CuAlSe2 (P42/m) was studied in r²SCAN+D3(BJ)-ATM, where its E − E(I-42d) equals 142.7 meV atom⁻¹.
Within WC, Cs3RbAu2P2 (Pm) is found to have a hole conductivity effective mass (directional harmonic mean) of 0.992 m0.
Cs2SeI4 (I4/mmm) was studied in LAK, where its calculated direct gap E_g,dir equals 1.842 eV.
Within PBEsol+SOC, CoFeSb (P4/nmm) is found to have a density of states N(E) averaged over approximately E_F ± 0.2 eV of 1.112 states/eV per atom, a maximum local spin moment of 2.511 μ_B and a maximum absolute m_orb over all atomic sites of 0.092 μ_B.
YNbGe (P4/nmm) was studied in PET-MAD-S 1.6 (machine-learned potential) (remark: without LO-TO splitting), where its ω_max(Γ) equals 223 1/cm.
HgZn4Se2Te3 (R3m) was studied in Stillinger-Weber (force field), where its volume per atom equals 27 Å³ per atom.
Within DFT-r2SCAN, MgHgZn2S4 (I-42m) is found to have a low-frequency dielectric constant of 10.
In3BN4 (P-43m) was studied in DFT-r2SCAN, where its min. optical phonon freq. at Γ (imag. as negative) equals 124.3 1/cm.
Within DFT-HSE06, Cd2Hg2ZnS5 (R3m) ((0001) plane strained biaxially by +1.5%, remaining dimensions unchanged) is found to have a min. optical phonon freq. at Γ (imag. as negative) of 25.05 1/cm.
KCd2InSe4 (I-42m) ((001) plane strained biaxially by +3%, remaining dimensions unchanged) was studied in DSH, where its calculated band-gap energy equals 1.7 eV.
Within vdW-DF2, MgZrNi2 (Fm-3m) (remark: without LO-TO splitting) is found to have an ω_max(Γ) of 294 1/cm.
Within AM05, V2Al (I4/mmm) is found to have a density of states N(E) averaged over approximately E_F ± 0.2 eV of 0.932 states/eV per atom and an average Fermi velocity of 2.753 10⁵ m/s.
CsKAuAs (Ama2) was studied in HSEsol+SOC, where its volume per atom equals 32 Å³ per atom.
Within BEEF-vdW, L12 Ag3In ([111] axis strained uniaxially by +0.5%) (remark: doubtful: the k-mesh, or the interpolation on it, may be too coarse) is found to have a strain-induced change in total energy of -0.002 meV atom⁻¹ and a uniaxial normal stress (compression negative) of 0.111 GPa.
NaClF2 (P63/mmc) was studied in HSE12, where its calculated direct gap E_g,dir equals 4.765 eV.
Within MACE-MPA-0 (machine-learned potential), BAl3P3As (Pm) is found to have a min. optical phonon freq. at Γ (imag. as negative) of 81.78 1/cm.